r2SCAN+rVV10//rev-vdW-DF2 run on reaction Ir(EtCp)(chd)* → Ir(cyclo[C(CHCH3)CHCHCHCH])(chd)* + H* on Ir(211) precovered with 7.7 CO per nm², 1.82 nm² cell, chd: 1,3-cyclohexadiene (remark: the same calculation in rev-vdW-DF2 missed its lab check on clean surfaces' barriers; an adsorbate's ring lies on the surface, and has nearly left its metal; the barrier may be far too high, as the path may not begin at the reactant's lowest pose) finished: activation barrier relative to the adsorbed reactant = 1.26 eV
r2SCAN+rVV10//rev-vdW-DF2 run on the reaction HCOOH* → COOH* + H* on Mo(110) precovered with 2.7 N(CH3)2 per nm², 1.12 nm² cell (remark: the same calculation in rev-vdW-DF2 missed its lab check on clean surfaces' barriers) finished: activation barrier relative to the adsorbed reactant = 0.30 eV, reverse activation barrier from the separately adsorbed products = 1.04 eV, E_TS(covered) − E_TS(clean), both relative to the gas phase = 0.00 eV